Calculated properties

compound & symmetry & functional & remark & excess enthalpy over a mechanical mixture of P3m1 Pb$_2$SiGe$_3$ and P3m1 Pb$_2$SiC$_3$ [meV per atom] \\
\hline
Pb$_2$SiGe$_2$C & P3m1 & r2SCAN+rVV10 & doubtful: it includes the strain energy of another functional's geometry & 64.88 \\